DFT results

When a (110)-oriented surface of pyrite-type PdSe2 (8.8 Å thick layer) is calculated with PET-MAD-S 1.6 (machine-learned potential), the surface energy σ is 0.55 J/m2.
When a (010)-oriented surface of monoclinic Ba2LaNbO6 [C2/m] (9.1 Å thick layer) is calculated with PBE, the conduction band minimum below the vacuum level is 2.46 eV.